Computed values

formula; space group; case; theory; surface energy per unit area [J/m²]
YSbSe(101); P4/nmm; -; r2SCAN+D4; 0.67
Al₃MnCa₂(011̄5); R3̄m; -; r²SCAN; 1.14
tetragonal calcium chloride(210); -; -; r²SCAN; 0.33
Sn₅In₃Li₃(101); P4̄2m; -; r2SCAN+rVV10; 0.65
AlNi₃H(211); Pm3̄m; no spin; r²SCAN; 2.30
GaZnAsPo(011̄8); R3m; -; r²SCAN; 0.36
Bi₂Au₂SrCs₂(101); I4₁/amd; -; r2SCAN+rVV10; 0.35
CoFe₃Li₄As₄(001); Pban; -; r²SCAN; 0.37
CoFeSi(112̄1); P6̄2m; -; r²SCAN; 2.04
AlBN₂(102); I4̄2d; -; r²SCAN; 2.10
Ni₂CuCa₃N₃(310); Cccm; -; GGA-PBEsol; 1.60
TlCaCd₄O₇H₆F₅(112̄); Pm; -; r2SCAN+rVV10; 0.71
Co3Ni4Cu; P4/mmm; (104) surface; r²SCAN; 2.17
Li4C3; C2/m; (100) surface; r²SCAN; 0.77
LiFeCr4S8; P-1; (100) surface; r²SCAN; 0.50
CrMoO3; R-3; (2-1-16) surface; r2SCAN+U; 2.06
Zn2MnO3; Cm; (310) surface; r2SCAN+U; 1.09
Zn₂Mn(211); Fd3̄m; -; r²SCAN; 1.36
δ-tungsten(VI) oxide(001); -; -; r²SCAN; 0.46
KAgNO₃F(111); P2₁2₁2₁; -; r²SCAN; 0.24
α-LiAlH4; P21/c; (10-2) surface; r²SCAN; 0.22
VNb₄N₅(101̄2); P6₃/mmc; -; r²SCAN; 2.76
Au₄V(231); I4/m; -; r²SCAN; 1.16
TiCuSi; Pnma; (112) surface; r²SCAN; 1.99